Simulation summary

We ran r2SCAN+rVV10 on the band of the O-H stretch of OH bonded to Si (one mode per cell) at the reacting site after the step Sn-O-H* + HfCl4 → Sn-O-HfCl3* + HCl (earlier: SnCl4 binds at O-H and loses Cl as HCl, then H2O replaces the grafted group's Cl with OH, releasing HCl (three times)) on hydroxylated α-cristobalite SiO$_{2}$(101) (single silanols, 4.9 OH/nm²) (1.6 nm² cell) (remark: not checked against measurements; the product may have lower forms) and found that its infrared intensity per cell for polarization perpendicular to the surface is 4.3 km/mol.